{"formula": "Hf2OsIr", "sg": "Fm-3m", "case": "(331) surface", "xc": "r2SCAN+rVV10", "E_vac − EF [eV]": 4.20}